First-principles data

a film of Ta(110) on HfO₂(001) (tetragonal zirconia type) was studied in r2SCAN+rVV10, where its interfacial distance equals 1.46 angstrom.

Fm-3m CaO(100) on P63/mmc Al5C3N(0001) was studied in r2SCAN+rVV10 with HSE06 band edges, where its Ev(film) - Ev(substrate) equals -2.13 eV and its Ec(film) - Ec(substrate) equals 0.879 eV.

the PtSe₂/MoₓW₁₋ₓS₂ (x = 0.25) vdW heterojunction was studied in r2SCAN+rVV10 with HSE06 band edges, where its Ec(top layer) - Ec(bottom layer) equals -0.227 eV.

the cubic GaN(110)/orthorhombic In₄Te₃(010) interface was studied in r2SCAN+rVV10, where its separation work equals 0.654 J/m^2, its minimum atom–atom distance between film and substrate equals 2.24 angstrom and its potential step due to the interface dipole equals 0.531 eV.

the hexagonal CdSe(112̄0)/trigonal SiO₂(101̄1) interface, lattice match 2 was studied in r2SCAN+rVV10 with HSE06 band edges, where its Ev(film) - Ev(substrate) equals 3.12 eV and its Ec(film) - Ec(substrate) equals -3.29 eV.

the rhombohedral Sb(0001)/pyrochlore-type La₂Zr₂O₇(110) interface was studied in r2SCAN+rVV10 (remark: this method failed a lab check: work of separation), where its separation work equals 0.279 J/m^2.

Within DFT (r2SCAN), MnNi₅ (space group #65) is found to have a calculated bandgap of 0.0 eV.

Within r2SCAN+rVV10 with HSE06 band edges, the tetragonal BaCu₂O₂(101)/zinc-blende BN(110) interface, lattice match 2 is found to have an Ev(film) - Ev(substrate) of 3.57 eV and an Ec(film) - Ec(substrate) of 0.361 eV.

Within r2SCAN+rVV10, the cubic CdSe(110)/ferroelectric orthorhombic HfO₂(110) interface is found to have a separation work of 0.830 J/m^2, a minimum atom–atom distance between film and substrate of 2.15 angstrom and a potential step due to the interface dipole of 1.02 eV.

Within r2SCAN+rVV10, the tetragonal CdZnTe₂(100) [zincblende (110)]/orthorhombic Sr₂Si(100) interface is found to have a separation work of 1.40 J/m^2, a minimum atom–atom distance between film and substrate of 2.42 angstrom and a potential step due to the interface dipole of 2.10 eV.

Ge0.875Sn0.125/Si0.34375Ge0.65625 on Ge0.9Sn0.1(001) was studied in HSE06 + SOC, where its Ec(second layer) - Ec(first layer) equals -0.0383 eV, its Ev(first layer) - Ev(second layer) equals 0.234 eV, its calculated band gap Eg of the first layer equals 0.280 eV and its calculated band gap Eg of the second layer equals 0.476 eV.

the orthorhombic CrB(010)/cubic LaTe(100) interface, lattice match 2 was studied in r2SCAN+rVV10, where its separation work equals 2.27 J/m^2, its minimum atom–atom distance between film and substrate equals 2.29 angstrom and its contact potential Vc equals 1.56 eV.